DFT results

r2SCAN meta-GGA gives Fe3Si(110) surface (Fm-3m) a surface energy γ of 2.13 J/m².
r2SCAN+rVV10 gives F4Sn (I4/mmm) a shear modulus of elasticity of 45 GPa and an elastic modulus (E) of 109 GPa.
r2SCAN+rVV10 gives hexagonal ILi a shear modulus of elasticity of 5 GPa and an elastic modulus (E) of 15 GPa. As measured, ILi (NaCl structure, Fm-3m) has a shear modulus of 10.89 GPa (polycrystal, 298 K, Voigt-Reuss-Hill average of single-crystal constants, from single-crystal elastic constants) and a Young's modulus of 27.45 GPa (polycrystal, 298 K, Voigt-Reuss-Hill average of single-crystal constants, from single-crystal elastic constants).
r2SCAN meta-GGA predicts that the (112) surface of Pt3Ge (I4/mcm) has a surface energy γ of 1.52 J/m².
revTPSS predicts that C14 TiZn2 (P63/mmc) has a calculated bandgap of 0.00 eV.
r2SCAN meta-GGA predicts that MgO3Si (P-1) has a magnetization M of 0.00 μB per atom.
r2SCAN meta-GGA gives Fe4Sb4Ti5 (R3m) a volume of 16.9 A^3/atom.
r2SCAN+rVV10 gives GeI8In2 (C2/m) a magnetization M of 0.00 μB per atom.
r2SCAN meta-GGA predicts that Li3Ni8Tm(10-11) surface (R3m) (non-spin-polarized) has a surface energy γ of 1.82 J/m².
r2SCAN meta-GGA predicts that Fe3RhTi4 (P4/mmm) has a ρ of 7.07 g/cc, a decomposition energy ΔEd (compound minus competing phases) of 4 meV/atom, a cohesive energy of 5.16 eV atom⁻¹ and a DOS(EF) of 0.44 per eV per atom.
r2SCAN meta-GGA predicts that LiNbO2 (P63/mmc) has a band gap temperature coefficient near 300 K at fixed lattice (r2SCAN phonons) of -0.462 meV/K.
r2SCAN meta-GGA gives F8SrY2 (C2/m) an enthalpy of formation of -4.40 eV atom⁻¹.